Computed values

## tetragonal Pb2Zn2SeTe3 in P-4m2, no. 115, external pressure of 1.5 GPa
EV93 results
calculated smallest direct gap: 1.180 eV

## tetragonal KAlSe2 in I-42d, no. 122, external pressure of 4 GPa
evGW@r2SCAN results
calculated smallest direct gap: 4.890 eV

## C10H34N4Li2O22P4 in P-1
HSE06+D3 results
calculated smallest direct gap: 5.715 eV
hole mass (harmonic mean over directions): 5.292 m_e

## tetragonal CaHfPb2O6 in P4mm, no. 99, cell parameters taken from BaHfPb2O6
r2SCANh results
calculated smallest direct gap: 2.780 eV

## monoclinic LiLuF4 in P2/c, no. 13
HSE06@PBE results
calculated smallest direct gap: 10.08 eV
experimental value: LiLuF4 (scheelite, I41/a): band gap 10.4 eV (single crystal)

## tetragonal SrCaCr2O8 in I-4m2, no. 119
CAM-B3LYP+SOC results
calculated smallest direct gap: 7.062 eV
shear modulus (Hill average): 26.80 GPa
Young's modulus (Hill average): 71.26 GPa
elastic constant C11: 128.3 GPa
elastic constant C12: 17.33 GPa
elastic constant C13: 42.31 GPa

## trigonal Cd5SnS5Se in P3m1, no. 156, cell parameters taken from Pb5SnS5Se
HSE12 results
calculated smallest direct gap: 1.446 eV

## orthorhombic Mo3WTe8 in Imm2, no. 44, biaxially strained by -0.75% in the (010) plane
MS2 results
calculated smallest direct gap: 1.006 eV

## Sr2CaB2Se6 in C2/m, on the lattice of Ba2CaB2Se6
PBEsol results
calculated smallest direct gap: 1.501 eV

## triclinic C12H10N2Te2 in P1, no. 1
HISS results
calculated smallest direct gap: 2.751 eV

## cubic LiTiIrSn in F-43m, no. 216
LDA results
calculated smallest direct gap: 1.555 eV

## BaSrSb2O6 in Cm
HSE06 results
calculated smallest direct gap: 2.654 eV
median energy of the optical transitions: 7.218 eV

## orthorhombic IF5 in Cmc2_1, no. 36
LDA results
calculated smallest direct gap: 4.946 eV

## M-type LuTaO4, (001)-plane biaxial strain: +1%, cell clamped out of plane
PBEsol results
calculated smallest direct gap: 4.065 eV

## 21R-SiC in R3m
MS1 results
calculated smallest direct gap: 3.400 eV
experimental value: SiC (cubic, F-43m): smallest direct gap 6.0 eV (300 K)

## monoclinic C2H8FN4O4P in Cc, no. 9, uniaxial strain ∥ [001]: -0.8%
HSE06+D3 results
calculated smallest direct gap: 6.695 eV
energy relative to the unstrained cell: 0.072 meV/atom
uniaxial stress, positive in tension: -0.093 GPa